Computed values

Crystal; Symmetry; Case; Functional; Remark; Work function [eV]; measured
Ga4Ru3(001) surface; C2/m; t_film = 9.6 Å; DFT-PBEsol; -; 4.33; -
MoC (molybdenum monocarbide); P63/mmc; (10-10) surface, t_film = 7.5 Å; DFT-PBE; -; 4.66; MoC (phase not stated): work function = 3.8 eV
α-tantalum hemicarbide(10-10) surface; -; t_film = 10.7 Å; DFT-PBEsol; -; 3.71; -
CdH2O2; -; P on the O site in a sheet, doped with 25% phosphorus; DFT (LDA); doubtful; 2.81; -
L21 AlCo2Fe(110) surface; -; t_film = 8.0 Å; DFT-PBE; -; 4.73; -
AgCu2Sn(100) surface; Pmn21; t_film = 8.9 Å; DFT-PBEsol; -; 4.60; -
CoCuGe2(100) surface; Pmn21; t_film = 7.0 Å; DFT-r2SCAN; -; 4.62; -
CoNiSi4(101) surface; P4/mmm; t_film = 9.2 Å; DFT (LDA); -; 5.13; -
body-centered cubic gold(110) surface; -; t_film = 9.2 Å; DFT-PBE; -; 5.12; Au (fcc, Fm-3m): work function = 5.2 eV (single crystal, (110) face)
Al3Cu2Ir(010) surface; Cmmm; t_film = 18.8 Å; DFT-PBEsol; -; 4.80; -
alpha-Bi2Pd(010) surface; C2/m; t_film = 6.4 Å; DFT-r2SCAN; -; 4.20; -
ZrWC2; -; (11-20) film, about 9 Å thick (on the ordered crystal's own axes); DFT (LDA); -; 3.68; -